a-InGaZnO4 (cooling rate 3 K/ps), O atom (bonded to 1 In and 2 Ga at 1.85 to 2.19 Å) (the lower in coupling of 2 such), non-defective cell, melt-quench realization 5
functional: r²SCAN with semicore states
remark: such values missed their lab check; a learned potential made the glass
nuclear quadrupole coupling constant C_Q of ¹⁷O: 5.43 MHz